Computed values

Task: estimate the SevenNet-l3i5 (machine-learned potential) result for the point defect Co(Fe) in cubic Fe2AlGe [Fm-3m] (site fraction 1/16).
Answer: substitution energy -0.25 eV

Task: estimate the vdW-DF3-opt1 result for P substituting for C in La2Ru2CGe2 [C2/m] (1 in 4) (remark: doubtful: it includes the strain energy of another functional's geometry).
Answer: substitution energy -1.13 eV

Q: What does HSE06 give for the point defect Lu(Y) in monoclinic YRuAl11 [C2/m] (site fraction 1/4)?
A: The substitution energy is 0.42 eV.

Q: What does PET-OMat-S (machine-learned potential) give for the point defect Sn(Ti) in C54-titanium disilicide (site fraction 1/12)?
A: The substitution energy is 4.58 eV.

Q: What does r2SCAN+D3(BJ)-ATM give for the point defect C(N) (site 3 of 6) in orthorhombic Sc4In3AlN8 [Pmm2] (site fraction 1/16)?
A: The substitution energy is 3.98 eV.

Task: estimate the r2SCAN result for the point defect P(N) (site 5 of 5) in orthorhombic Hf6Zr2CN7 [Pmmm] (site fraction 1/14) (remark: doubtful).
Answer: substitution energy 3.30 eV

Task: estimate the r2SCAN+SOC result for the point defect W(Ta) (site 1 of 2) in orthorhombic TaRh [Pmma] (site fraction 1/12) (remark: doubtful: it includes the strain energy of another functional's geometry).
Answer: substitution energy 0.72 eV

Q: What does r2SCAN+D3(BJ)-ATM give for the point defect Bi(Nb) in rhombohedral Sc3NbO [R-3m] (site fraction 1/7)?
A: The substitution energy is -3.26 eV.

Q: What does r2SCAN+SOC give for Bi substituting for Ge in Cu2GeSe3 [P31m] (1 in 6) (remark: doubtful: it includes the strain energy of another functional's geometry)?
A: The substitution energy is 0.01 eV.

Task: estimate the optB88-vdW result for the point defect Si(Al) (site 2 of 5) in trigonal Ga3Al5N7P [P3m1] (site fraction 1/15) (remark: doubtful: it includes the strain energy of another functional's geometry).
Answer: substitution energy 2.94 eV

Task: estimate the HSE06 result for the point defect Pt(Pd) in tetragonal Ca4PdAg [P4/mcc] (site fraction 1/4).
Answer: substitution energy -0.55 eV

Task: estimate the PBEsol result for the point defect Rh(Mg) in chalcopyrite magnesium germanium phosphide (site fraction 1/8).
Answer: substitution energy 1.05 eV

Q: What does r2SCAN+rVV10 give for the point defect Br(S) in hexagonal Cd3SSeTe [P63mc] (site fraction 1/6) (remark: doubtful: it includes the strain energy of another functional's geometry)?
A: The substitution energy is 0.71 eV.

Task: estimate the mBEEF result for the point defect Pb(Cu) in orthorhombic MgCu2SiS4 [Pmn21] (site fraction 1/8) (remark: doubtful: it includes the strain energy of another functional's geometry).
Answer: substitution energy 2.57 eV

Q: What does HSE06 give for the point defect Be(S) (site 1 of 3) in triclinic Cu2C3S3 [P-1] (site fraction 1/12) (remark: doubtful: it includes the strain energy of another functional's geometry)?
A: The substitution energy is 1.55 eV.

Q: What does PBEsol give for the point defect Na(Ba) in orthorhombic BaMgTe2O7 [Ama2] (site fraction 1/4) (remark: doubtful)?
A: The substitution energy is 5.57 eV.

Q: What does vdW-DF3-opt1 give for Se substituting for P (site 2 of 4) in In7AlP4As4 [Cm] (1 in 12) (remark: doubtful: it includes the strain energy of another functional's geometry)?
A: The substitution energy is -0.11 eV.

Task: estimate the PET-OMAD-S (machine-learned potential) result for the point defect Si(Ga) (site 3 of 4) in rhombohedral Ga4AlPSb4 [R3m] (site fraction 1/12).
Answer: substitution energy 0.69 eV

Q: What does HSE06 give for the point defect Ni(In) in rocksalt indium arsenide (site fraction 1/16) (remark: doubtful)?
A: The substitution energy is 0.07 eV.

Q: What does PET-OMat-S+D3(BJ) (machine-learned potential) give for the point defect P(S) (site 2 of 2) in monoclinic In7GaSe6S2 [Pm] (site fraction 1/4)?
A: The substitution energy is 1.74 eV.

Q: What does optB88-vdW give for Cd substituting for Zn in Sc4Pd2NiZn [R-3m] (1 in 4) (remark: doubtful: it includes the strain energy of another functional's geometry)?
A: The substitution energy is 0.41 eV.

Task: estimate the HSE06 result for P substituting for N in NaBa4B3N6 [Im-3m] (1 in 12).
Answer: substitution energy 1.31 eV

Task: estimate the PET-OMAD-S (machine-learned potential) result for Zn substituting for Tl (site 1 of 2) in RbTlBr3 [R-3] (1 in 6).
Answer: substitution energy -0.37 eV

Task: estimate the HSE06 result for the point defect Cd(Ca) (12-fold site) in trigonal Ca3Pd9B2Sn [P-3m1] (site fraction 1/6) (remark: doubtful: it includes the strain energy of another functional's geometry).
Answer: substitution energy 1.12 eV